DFT results

Q: What does PBE+D3(BJ) give for ScB<sub>3</sub>N<sub>4</sub> (Pmm2) (in the AlB<sub>3</sub>N<sub>4</sub> lattice)?
A: The mean nearest-neighbor separation is 1.490 angstrom and the mean Sc-site bond distance (CN = 3) is 1.758 angstrom.

Q: What does CHGNet 0.3.0 (machine-learned potential) give for ordered CdTe<sub>0.5</sub>Se<sub>0.5</sub> (P-4m2) ((001) in-plane biaxial strain of -4.5%)?
A: The lowest ω<sub>opt</sub>(Γ) (< 0 if imaginary) is 26.75 cm^-1.